Calculated properties

| Formula | Case | Method | Remark | Proportion of sites with a stable charge of 0 [%] | Proportion of sites with a stable charge of +2 [%] |
|---|---|---|---|---|---|
| vacant O site in amorphous In–Ga–Zn oxide (In:Ga:Zn = 5:1:6) | no. of sampled sites that can trap electrons: 26, Fermi level position: CBM | DD-PBE0 | a learned potential made the glass; not checked against measurements | 73 | 27 |